BEEF-vdW run on B2 RhAl (Pm-3m), Co substituting for Rh, 1 in 16 finished: substitution energy E_sub = 1.11 eV
DFT-PBEsol run on Cu2Al3 (No. 164), Sn_Cu, 1 out of 12 (remark: doubtful) finished: substitution energy E_sub = 2.61 eV
r2SCAN-L run on AgCuInGaSe4 (I-4), Tl substituting for In, 1 in 4 (remark: doubtful: it includes the strain energy of another functional's geometry) finished: substitution energy E_sub = 1.03 eV
PET-OMAD-S (machine-learned potential) run on Ag2HgSe2 (No. 2), Au_Ag, 1 out of 14 finished: substitution energy E_sub = 0.02 eV